Computed values

periodic stack of TiO2 and HfO2 (101) layers sharing one rutile lattice, 3/1 cation-layer stacking, stress-free P21/c structure, axes of ideal rutile, monodomain, clamped-cell response at 0 K by r2SCAN+rVV10 with PBEsol's Born charges and ε∞ (remark: this method missed its lab check; the rutile cell can't hold a distortion that may lower it; functionals disagree on whether it's polar; undoped rutile TiO2 comes out much too soft) -> relative permittivity perpendicular to the layers, evaluated between ±1 MV/cm 98.5, induced polarization P_ind (1 MV/cm, E ⊥ layers) 8.63 μC/cm², energy storage density at 1 MV/cm perpendicular to the layers 4.28 J/cm³
zirconium silicate (ZrSiO4) (space group I41/amd), H in an interstitial position neighboring an Al-for-Si substitution, charge -1, spin 1/2, about C1 symmetry, nucleus: O with 1 Si at 1.60 Å and 2 Zr at 2.19 to 2.20 Å, 2.19 Å from the atom with the most spin by DD-PBE0 on HSE06 geometries (remark: this charge is never the stable one; the sign means little, as η is near 1) -> ¹⁷O quadrupole coupling constant -2.72 MHz
amorphous InGaZnO4 cooled from the melt at 270 K/ps, O atom (bonded to 1 In, 1 Ga and 1 Zn; to 1 In, 1 Ga and 2 Zn without the defect; 3.72 Å from the defect) at interstitial H (charge +1; as a hydroxyl; nearest metals Zn at 2.3 Å, Zn at 2.5 Å, Ga at 2.7 Å, Ga at 3.0 Å and In at 3.0 Å) by LAK on r2SCAN geometries (remark: such values missed their lab check; a learned potential made the glass) -> C_Q (e²qQ/h) of ¹⁷O 3.08 MHz
monoclinic hafnia (space group P21/c), Zr-for-Hf substitution neighboring a Ti-for-Hf substitution, charge -1, spin 1/2, about C1 symmetry, nucleus: Hf with 7 O at 2.05 to 2.25 Å, 3.41 Å from the atom with the most spin by DD-PBE0 on HSE06 geometries (remark: hardly checked against measurements for such a metal; the isotropic part lacks core polarization) -> isotropic hyperfine coupling constant of ¹⁷⁷Hf 7.50 MHz, ¹⁷⁷Hf anisotropic hyperfine parameter b (A∥ = a + 2b) 0.18 MHz
MoP (space group P-6m2), Pd on P's site, rich limits set by the pure elements or spontaneous vacancies, ignoring other compounds by optB86b-vdW on r2SCAN geometries (remark: not checked against measurements) -> Pd impurity formation energy in the Mo-rich limit, referenced to bulk Pd 1.71 eV, Pd impurity formation energy in the P-rich limit, referenced to bulk Pd 3.09 eV
dangling bond of C3≡Si• type near the Al2O3/4H-SiC(0001) interface, 0.9 Å into the 4H-SiC from interface 1, the Si face, (0001), of 4H-SiC against Al2O3, total charge +1, reaction: Si-H → bare Si + H in a nearby bond by HISS (remark: one path at one site in one model; the end is hardly a minimum; the same calculation in HSE06 missed its lab check) -> E_TS − E_FS 0.00 eV
interstitial oxygen near the interface between amorphous Al2O3 and monolayer MoS2, layer: amorphous Al2O3, distance from interface 1: 5.5 Å, bonded atoms: 2 Al + 1 O (charge +1), 3 Al (charge -2) by r2SCAN+rVV10 (remark: one site in one model; the glass itself may hold the carrier; not converged with the cell's size; its depth differs with its charge; the same calculation in HSE06 missed its lab check) -> trap energy above the valence band of 1L MoS2, 0/-2 transition 0.66 eV
extra Ni atom in FSG dielectric (SiOF) (7% F), charge q = +1, average of all cells by DD-PBE0 on r2SCAN geometries (remark: not checked against measurements; the glass is a bond-switching model) -> effective migration barrier over 10 Å, measured from the lowest site 0.63 eV
reaction MoO2(acac)2* → MoO2(acac)* + acac* on Mo(110) precovered with 9.1 O per nm², 1.75 nm² cell, acac: acetylacetonate by harmonic transition-state theory on RPBE//rev-vdW-DF2 (remark: the barrier may be too high, as the path starts above the reactants' lowest state; DFT didn't follow the whole path; may be too fast, as any rise to the separated fragments isn't counted) -> log10(k_f/s⁻¹) at 200 °C 6.3, log10(k_f/s⁻¹) at 300 °C 7.8, log10(k_f/s⁻¹) at 400 °C 8.8, log10 γ (reaction probability per gas-phase collision with the surface, no blocking by the layer, 300 °C) -3.6
gas-phase ligand-exchange reaction W(CH3)6 + SiH3N(CH3)2 → W(N(CH3)2)(CH3)5 + SiH3CH3 by transition-state theory with Eckart tunneling on PBE0-D3(BJ)//ωB97X-D3(BJ) (remark: not checked against measurements) -> base-10 logarithm of the limiting high-pressure rate constant k_∞ in cm³ molecule⁻¹ s⁻¹ at 100 °C -39.6, base-10 logarithm of the limiting high-pressure rate constant k_∞ in cm³ molecule⁻¹ s⁻¹ at 200 °C -35.2, base-10 logarithm of the limiting high-pressure rate constant k_∞ in cm³ molecule⁻¹ s⁻¹ at 300 °C -32.2, base-10 logarithm of the limiting high-pressure rate constant k_∞ in cm³ molecule⁻¹ s⁻¹ at 400 °C -30.2
Se_S + V_S (same atomic plane) in a free-standing 2H-MoS2 ML by hybrid DFT (HSE06) (remark: such sites, shapes and spins missed their lab check) -> overall spin moment when the charge is +1 1 Bohr magnetons, distance from Se to the nearest Mo atom, charge state q = +1 2.50 angstrom, q_Bader(Se), charge state +1 -0.46 e, overall spin moment when the charge is 0 0.0 Bohr magnetons, distance from Se to the nearest Mo atom, charge state q = 0 2.50 angstrom, q_Bader(Se), charge state 0 -0.47 e
clean NiSi(010) (Pnma setting, b the shortest axis), C atom (in C4H9S; bonded to 2 H and 2 C; one of 2 alike) of reacted BuSH (split into C4H9S (on Si) and H (on Si)), adsorbate coverage of 0.89 per nm² by RPBE ΔSCF on r2SCAN+rVV10 geometries (remark: its lab check passed, but had no case like this; the thin slab distorts; the surface is metastable, as it has a lower form; other products may be lower; the hole is probably overscreened in this small cell) -> C 1s core-level binding energy relative to E_F (calibrated against one experimental peak) 285.04 eV
hydroxylated bixbyite In2O3(111), with 3.4 bridging OH per nm², etch step *In + *OH + HF(g) + HF(g) → *In-F + HF(g) + H2O(g) (HF turning OH into H2O, with a second HF as the proton's relay), 1.78 nm² cell by r2SCAN+rVV10 -> final-state length of the newly formed In–F bond 2.22 angstrom
zinc-blende InP (space group F-43m), vacancy of In next to interstitial H, charge -1, spin 1/2, about Cs symmetry, nucleus: P with 3 In at 2.56 Å, with the most spin by DD-PBE0 on HSE06 geometries (remark: the isotropic part lacks core polarization) -> isotropic component of the phosphorus-31 hyperfine tensor 206 MHz, dipolar ³¹P hyperfine coupling T (A∥ = A_iso + 2T) 218 MHz
reaction Hf(N(CH3)2)3(Cp)* + H* → Hf(N(CH3)2)3* + CpH* on Hf/N-terminated HfN(100) by harmonic transition-state theory on RPBE//rev-vdW-DF2 (remark: the path may rise further; only an estimate, as no saddle converged) -> common logarithm of the rate constant of the forward reaction in s⁻¹ per site, at 200 °C and unit coverages -17.6, common logarithm of the rate constant of the forward reaction in s⁻¹ per site, at 300 °C and unit coverages -12.6, common logarithm of the rate constant of the forward reaction in s⁻¹ per site, at 400 °C and unit coverages -9.0, base-10 logarithm of the per-site reverse rate constant in s⁻¹ at 300 °C and unit coverages -20.8
a-Ga2O3, Ga atom (bonded to 4 O; 3.86 Å from the defect) at an O vacancy with one H 3.0 Å away (charge -1; as H on metal; the missing O was bonded to 3 Ga; the metals nearest to the vacant site are Ga at 1.5 Å, Ga at 1.8 Å, Ga at 2.3 Å, Ga at 3.2 Å and Ga at 3.5 Å) by DFT (r2SCAN) (remark: not checked against measurements; a learned potential made the glass; metals trap two of the electrons; without the cell's charged background, about 0.2 eV higher per unit of positive charge; with the core hole its sign may differ) -> initial-state gallium 1s core-electron binding energy minus its mean value in the film without defects -0.22 eV, initial-state Ga 1s core-level shift (CLS) from the same atom's binding energy in the pristine structure 0.01 eV
gas-phase abstraction Hf(N(CH3)2)3Cp + H → Hf(CH3NCH2)(N(CH3)2)2Cp + H2 by transition-state theory with Eckart tunneling on ωB97M-V//ωB97X-D3(BJ) (remark: not checked against measurements) -> base-10 logarithm of the limiting high-pressure rate constant k_∞ in cm³ molecule⁻¹ s⁻¹ at 100 °C -12.3, base-10 logarithm of the limiting high-pressure rate constant k_∞ in cm³ molecule⁻¹ s⁻¹ at 200 °C -12.0, base-10 logarithm of the limiting high-pressure rate constant k_∞ in cm³ molecule⁻¹ s⁻¹ at 300 °C -11.7, base-10 logarithm of the limiting high-pressure rate constant k_∞ in cm³ molecule⁻¹ s⁻¹ at 400 °C -11.5
amorphous InGaZnO_x (In/Ga/Zn molar ratio 1/3/6), Ga atom (neighbours O at 1.83, 1.85 and 1.85 Å; H at 1.58 Å; nearest metal Zn at 2.95 Å; 1.58 Å from the defect) at interstitial H (charge -1; as H on metal; nearest metals Ga at 1.6 Å, Ga at 2.0 Å, Ga at 2.9 Å, In at 3.0 Å and Zn at 3.3 Å) by LAK on r2SCAN geometries (remark: such values missed their lab check; a learned potential made the glass; usually not the lowest form at this charge) -> ⁷¹Ga quadrupolar coupling constant C_Q -12.9 MHz, η_Q 0.80
Ta2O5 (amorphous, 4.7 surface OH per nm²), C atom (in C2H6AlO; bonded to 2 H, C and Al) of the adsorbed product of the step O-AlEt2* + H2O → O-AlEt(OH)* + C2H6 (earlier: AlEt3 monomer binds at O-H and loses Et as C2H6), adsorbate coverage of 0.79 per nm² by r2SCAN on r2SCAN+rVV10 geometries (remark: one small patch, and a learned potential made the glass; the surface is metastable, as it has a lower form; the product may have lower forms) -> Bader atomic charge q(C) in the electronic ground state -0.61 e, Bader charge of C with the core hole (hole charge included) -1.30 e, number of electrons gained by the adsorbate on core-hole formation from Bader analysis, which overestimates the charge transfer 0.10
amorphous In-Ga oxide (In:Ga = 2:1), O atom (bonded to 2 In and 1 Ga; to 2 In and 2 Ga without the defect; 3.64 Å from the defect) at an O vacancy holding one H (charge -1; as H on metal; the missing O was bonded to 2 In and 2 Ga; nearest metals In at 1.9 Å, Ga at 2.1 Å, In at 2.2 Å, Ga at 2.3 Å and Ga at 3.4 Å) by DFT (r2SCAN) (remark: such values missed their lab check; a learned potential made the glass; it may ionize in a larger cell; metals trap two of the electrons, and in HSE06 such forms are almost never as stable as charge +1; includes a lasting rearrangement of the glass) -> C_Q (e²qQ/h) of ¹⁷O 6.13 MHz, η_Q 0.72
reaction of Sn(CH3)4 with N2H4 to form Sn(NH2NH)(CH3)3 and CH4 in the gas phase by transition-state theory with Eckart tunneling on ωB97M-V//ωB97X-D3(BJ) (remark: this method missed its lab check on rates) -> base-10 logarithm of the limiting high-pressure rate constant k_∞ in cm³ molecule⁻¹ s⁻¹ at 100 °C -36.8, base-10 logarithm of the limiting high-pressure rate constant k_∞ in cm³ molecule⁻¹ s⁻¹ at 200 °C -31.9, base-10 logarithm of the limiting high-pressure rate constant k_∞ in cm³ molecule⁻¹ s⁻¹ at 300 °C -28.6, base-10 logarithm of the limiting high-pressure rate constant k_∞ in cm³ molecule⁻¹ s⁻¹ at 400 °C -26.2
Ga-Zn-O in the amorphous phase (Ga:Zn at. ratio 2:1), Zn atom (bonded to 4 O; 3.54 Å from the defect) at an O vacancy (charge +2; the missing O was bonded to 2 Ga and 1 Zn; nearest metals Ga at 2.3 Å, Zn at 2.3 Å, Ga at 2.4 Å, Ga at 3.1 Å and Ga at 3.4 Å) by HSE06 on r2SCAN geometries (remark: such values missed their lab check; a learned potential made the glass) -> ⁶⁷Zn NQCC (C_Q) -22.8 MHz
Ru(0001)-(1×1)-H with H in all fcc hollows, N atom (bonded to 2 C and Si; N-C 1.48 Å, N-Si 1.77 Å) of intact adsorbed SiH2(NEt2)2, adsorbate coverage of 0.63 per nm² by PBEsol ΔSCF on r2SCAN+rVV10 geometries (remark: its lab check passed, but had no case like this; at best metastable, as a reacted form is lower) -> N 1s core-level binding energy relative to E_F (calibrated against one experimental peak) 398.30 eV
Mo2C (space group Pbcn), dissolved Zn, rich limits set by the pure elements or spontaneous vacancies, ignoring other compounds by PBEsol on r2SCAN geometries (remark: not checked against measurements) -> Q_int (equilibrium, Mo-rich, from the most stable site) 4.17 eV, Q_int (equilibrium, C-rich, from the most stable site) 4.48 eV
adsorbed CH3F on Rh(100) by detailed balance with unit sticking on r2SCAN+rVV10//rev-vdW-DF2 (remark: the same calculation in rev-vdW-DF2 missed its lab check on binding energies) -> log10 of the desorption rate constant in s⁻¹ at 200 °C 10.8, log10 of the desorption rate constant in s⁻¹ at 300 °C 11.2, log10 of the desorption rate constant in s⁻¹ at 400 °C 11.6
the gas-phase ion-pair formation e⁻ + Te(NEt2)(OH) → Te(OH)⁻ + NEt2⁺ (rearranged) + e⁻ by B2GP-PLYP-D3(BJ)//ωB97X-D3(BJ) (remark: not checked against measurements) -> 0 K thermochemical threshold energy 5.33 eV
AsH3 adsorbed on hydroxylated hexagonal La2O3(0001), with 10.0 OH per nm², coverage 0.83 per nm², intact by ωB97M-V//r2SCAN+rVV10 (remark: not checked against measurements; one of several forms of this termination; the surface is metastable, as it has a lower form; a bond of the surface opens) -> adsorption energy, negative when adsorption is favourable -0.38 eV
cubic yttria (space group Ia-3), Mn-for-Y substitution, 6-coordinate Y site, mean Y–O bond length 2.28 Å, spin-only moments 4 μB (charge 0) and 5 μB (charge -1) by DD-r2SCAN (remark: the host also self-traps holes; such values missed their lab check) -> 0 K emission peak width (FWHM) for capture of a VBM hole by the -1 charge state 0.53 eV
amorphous InGaZnO_x (In/Ga/Zn molar ratio 2/1/1), Ga atom (neighbours O at 1.81, 1.83, 1.83 and 1.86 Å; nearest metal Zn at 2.75 Å), no defects, quench #8 by r2SCAN ΔSCF (remark: not checked against measurements; a learned potential made the glass) -> E_B(Ga 2p) − ⟨E_B(Ga 2p, defect-free film)⟩ -0.45 eV
amorphous InGaZnO_x (In/Ga/Zn molar ratio 2/1/2), O atom (neighbours Ga at 1.93 Å (which has 3 O), In at 2.06 Å (5 O), In at 2.08 Å (4 O); 2.99 Å from the defect) at an O vacancy (charge 0; the missing O was bonded to 1 In, 1 Ga and 1 Zn; nearest metals Ga at 1.7 Å, Zn at 1.8 Å, Zn at 2.6 Å, In at 2.9 Å and Ga at 3.7 Å), broadening of 1 eV, energy axis shifted so the ZnO peak matches experiment by r2SCAN with a full core hole (remark: not checked against measurements; a learned potential made the glass) -> O K-edge absorption cross section at the 1st of 2 peaks 0.96 Mb, X-ray absorption cross-section σ at the 2nd of 2 O K-edge peaks 0.67 Mb
tetragonal germania, Hg-for-Ge substitution, charge -1, spin 1/2, about D2h symmetry, nucleus: O with 2 Ge at 1.78 Å and 1 Hg at 2.15 Å, 2.15 Å from the atom with the most spin, mean of 2 alike by hybrid DFT (HSE06) -> principal component of A(¹⁷O) with the smallest absolute value 13.9 MHz, ¹⁷O A-tensor eigenvalue of intermediate magnitude 14.1 MHz, largest-magnitude principal value of the ¹⁷O hyperfine tensor 15.4 MHz, core-polarization contribution to the ¹⁷O isotropic hyperfine coupling constant -0.64 MHz
cobalt aluminide (CoAl) (space group Pm-3m), cleavage along the (110) plane, cleaved between atomic layers 1.99 Å apart, each surface terminated by both Co and Al by PBEsol on rescaled r2SCAN geometries (remark: not checked against measurements; alternating moments, which are left out, would lower it) -> unrelaxed work of separation (both surfaces combined) 5.03 J/m^2, rigid-block cohesive strength estimated at the separation of maximum traction in r2SCAN 35.7 GPa